HSE06 predicts that N₆Sr₅Ti₂ [P1̄] has a calculated E_gap of 2.4 eV.

HSE06 predicts that Au2PuCl6 [C2/c] has a calculated E_gap of 0.3 eV.

r2SCAN predicts that Zr4InGeC2 [P-6m2] has a calculated E_gap of 0.0 eV.

HSE06 predicts that Br₆KRbRu [C2] has a calculated E_gap of 1.8 eV.

r2SCAN predicts that ClCs₂F₃H₂ [Fmm2] has a calculated E_gap of 6.3 eV.

HSE06 predicts that CaRu₂Si₂Sr [P4mm] has a calculated E_gap of 0.0 eV.

HSE06 predicts that AsBaIn [P3m1] has a calculated E_gap of 0.8 eV.

HSE06 predicts that BaF₆GaLi [P312] has a calculated E_gap of 8.7 eV.

r2SCAN+U predicts that KLi₆O₆W [R3̄m] has a calculated E_gap of 1.8 eV.

HSE06 predicts that Cs₂Pb₂Se₂Te [C2/m] has a calculated E_gap of 0.8 eV.

HSE06 gives Na2CdPb [F-43m] a calculated E_gap of 0.0 eV.

r2SCAN+U gives CoF₈Na₆ [Fm3̄m] a calculated E_gap of 4.0 eV.